First-principles data

* YMgCa2 in No. 99: HISS+SOC density of states within about 0.2 eV of the Fermi level 1.060 states/eV per atom, mean Fermi velocity 2.924 10⁵ m/s
* PtCu2Ni in No. 123, constrained to the NiCu2In lattice: DFT (PBEsol) density of states within about 0.2 eV of the Fermi level 1.327 states/eV per atom, mean Fermi velocity 2.584 10⁵ m/s, spin polarisation near the Fermi level -24.30 %, largest spin moment on one atom 0.188 μB